First-principles data

## indium gallium zinc oxide (InGaZnO4) (space group P2/m), nitrogen incorporated on the oxygen sublattice complexed with fluorine incorporated on the oxygen sublattice, row-type Ga/Zn arrangement, net charge: 0, defect symmetry: C1
HSE06 at r2SCAN's lattice results
mean separation of the defect's nitrogen atom from 2 neighbouring gallium atoms: 1.881 Å
d(F–Ga) at the defect: 1.920 Å